harmonic transition-state theory on optB88-vdW//rev-vdW-DF2 predicts that the reaction Mo(CH3C(O)CC(CH3)O)(acac)* → Mo(acac)* + CH3C(O)CC(CH3)O* on Mo(110) precovered with 11.4 O per nm² (1.75 nm² cell, acac: acetylacetonate) (remark: the same calculation in rev-vdW-DF2 missed its lab check on clean surfaces' barriers; the layer rearranges into a higher form than its reference, and a lower one may exist; an adsorbed state may be short-lived; the layer has a lower arrangement that the search missed; the barrier may be too low, as DFT didn't follow the whole path) has a log10 of the forward rate constant in s⁻¹ (200 °C) of -0.5, a log10 of the forward rate constant in s⁻¹ (300 °C) of 1.9 and a log10 of the forward rate constant in s⁻¹ (400 °C) of 3.6.
harmonic transition-state theory on optB88-vdW//rev-vdW-DF2 gives the reaction CF3C(O)O* → CF3CO* + O* on Rh(100) (remark: the same calculation in rev-vdW-DF2 missed its lab check on barriers) a log10 of the forward rate constant in s⁻¹ (200 °C) of 4.9, a log10 of the forward rate constant in s⁻¹ (300 °C) of 6.2, a log10 of the forward rate constant in s⁻¹ (400 °C) of 7.1 and a log10 of the backward rate constant in s⁻¹ (300 °C, per site at unit coverages) of 4.1.
harmonic transition-state theory on optB88-vdW//rev-vdW-DF2 gives CH2CHCH* → C2H2* + CH2* on Al-terminated NiAl(100) (remark: the same calculation in rev-vdW-DF2 missed its lab check on barriers) a log10 of the forward rate constant in s⁻¹ (200 °C) of 0.7, a log10 of the forward rate constant in s⁻¹ (300 °C) of 3.0, a log10 of the forward rate constant in s⁻¹ (400 °C) of 4.5 and a log10 of the backward rate constant in s⁻¹ (300 °C, per site at unit coverages) of -1.9.
harmonic transition-state theory on optB88-vdW//rev-vdW-DF2 gives the H-transfer step from adsorbed C2H6 to the Ir(100) surface, C2H6* → C2H5* + H* (remark: the same calculation in rev-vdW-DF2 missed its lab check on barriers) a log10 of the forward rate constant in s⁻¹ (200 °C) of 8.5, a log10 of the forward rate constant in s⁻¹ (300 °C) of 9.0, a log10 of the forward rate constant in s⁻¹ (400 °C) of 9.4, a log10 of the backward rate constant in s⁻¹ (300 °C, per site at unit coverages) of 6.4 and a log10 of the reaction probability per collision from the gas (300 °C) of -2.1.
harmonic transition-state theory on r2SCAN+rVV10//rev-vdW-DF2 gives HCOOH* → COOH* + H* on Ru(0001) precovered with 4.9 C2H5/nm² (surface cell area 1.02 nm²) (remark: the same calculation in rev-vdW-DF2 missed its lab check on clean surfaces' barriers; the layer has a lower arrangement that the search missed; the search may have missed a lower arrangement of the layer; the barrier may be far too high, as the top wasn't joined to the reactant; no saddle, as the path falls straight to the products) a log10 of the forward rate constant in s⁻¹ (200 °C) of 11.6, a log10 of the forward rate constant in s⁻¹ (300 °C) of 11.8, a log10 of the forward rate constant in s⁻¹ (400 °C) of 11.9 and a log10 of the backward rate constant in s⁻¹ (300 °C, per site at unit coverages) of 3.9.
harmonic transition-state theory on r2SCAN+rVV10//rev-vdW-DF2 gives CNH2* → NH2* + C* on Si-terminated Mo5Si3(110) (remark: the same calculation in rev-vdW-DF2 missed its lab check on barriers) a log10 of the forward rate constant in s⁻¹ (200 °C) of -6.3, a log10 of the forward rate constant in s⁻¹ (300 °C) of -3.0, a log10 of the forward rate constant in s⁻¹ (400 °C) of -0.6 and a log10 of the backward rate constant in s⁻¹ (300 °C, per site at unit coverages) of -2.9.
harmonic transition-state theory on r2SCAN+rVV10//rev-vdW-DF2 predicts that cyclo[C(CH3)(SiI3)CHCHCHCH]* → cyclo[C(CH3)(SiI2)CHCHCHCH]* + I* on the Si-terminated HfSi(210) surface (b < c < a setting) (remark: the same calculation in rev-vdW-DF2 missed its lab check on barriers; an adsorbate has partly split; the barrier may be too low, as DFT didn't follow the whole path; it probably has a faster way to split) has a log10 of the forward rate constant in s⁻¹ (200 °C) of 12.3, a log10 of the forward rate constant in s⁻¹ (300 °C) of 12.3 and a log10 of the forward rate constant in s⁻¹ (400 °C) of 12.3.
harmonic transition-state theory on r2SCAN+rVV10//rev-vdW-DF2 gives AlH(CH3)2Cl(ads) → Al(CH3)2Cl(ads) + H(ads) on RuAl(110) with mixed Al/Ru termination (remark: the same calculation in rev-vdW-DF2 missed its lab check on barriers; the saddle is mainly another motion than the bond's breaking; the slab's lower magnetic state isn't used; further bonds break past the saddle) a log10 of the forward rate constant in s⁻¹ (200 °C) of 11.3, a log10 of the forward rate constant in s⁻¹ (300 °C) of 11.5, a log10 of the forward rate constant in s⁻¹ (400 °C) of 11.7 and a log10 of the backward rate constant in s⁻¹ (300 °C, per site at unit coverages) of 6.7.
harmonic transition-state theory on r2SCAN+rVV10//rev-vdW-DF2 predicts that the elementary step Si2H6* → SiH3SiH2* + H* on the Ni/Si-terminated NiSi(111) surface precovered by 1.3 iPr-amd nm⁻² (1.54 nm² cell, iPr-amd: N,N'-diisopropylacetamidinate) (remark: the same calculation in rev-vdW-DF2 missed its lab check on clean surfaces' barriers; an adsorbed state may be short-lived; the layer rearranges into a higher form than its reference, and a lower one may exist; the barrier may be far too high, as the top wasn't joined to the reactant; no saddle, as the path falls straight to the products) has a log10 of the forward rate constant in s⁻¹ (200 °C) of 12.9, a log10 of the forward rate constant in s⁻¹ (300 °C) of 12.7 and a log10 of the forward rate constant in s⁻¹ (400 °C) of 12.6.
harmonic transition-state theory on optB88-vdW//rev-vdW-DF2 predicts that the reaction CH3C(C)CH2* → CH2C(C)CH2* + H* on Al-terminated D023-ZrAl3(110) (remark: the same calculation in rev-vdW-DF2 missed its lab check on barriers) has a log10 of the forward rate constant in s⁻¹ (200 °C) of 2.0, a log10 of the forward rate constant in s⁻¹ (300 °C) of 3.9, a log10 of the forward rate constant in s⁻¹ (400 °C) of 5.3 and a log10 of the backward rate constant in s⁻¹ (300 °C, per site at unit coverages) of 3.1.
harmonic transition-state theory on optB88-vdW//rev-vdW-DF2 gives the dissociation of adsorbed MoO2Br2 into adsorbed MoO2Br and Br on the Mo-covered, Si-terminated Mo3Si(110) surface (17.7 Mo nm⁻²) (surface cell area 1.35 nm²) (remark: the same calculation in rev-vdW-DF2 missed its lab check on clean surfaces' barriers; it may split as it lands; may be too fast, as any rise to the separated fragments isn't counted) a log10 of the forward rate constant in s⁻¹ (200 °C) of 12.0, a log10 of the forward rate constant in s⁻¹ (300 °C) of 12.1 and a log10 of the forward rate constant in s⁻¹ (400 °C) of 12.1.
harmonic transition-state theory on r2SCAN+rVV10//rev-vdW-DF2 predicts that SiClI2(ads) → SiClI(ads) + I(ads) on CoSi2(110) with mixed Co/Si termination (remark: the same calculation in rev-vdW-DF2 missed its lab check on barriers; the saddle has no imaginary mode on a rigid slab) has a log10 of the forward rate constant in s⁻¹ (200 °C) of 12.1, a log10 of the forward rate constant in s⁻¹ (300 °C) of 12.1, a log10 of the forward rate constant in s⁻¹ (400 °C) of 12.2 and a log10 of the backward rate constant in s⁻¹ (300 °C, per site at unit coverages) of 8.6.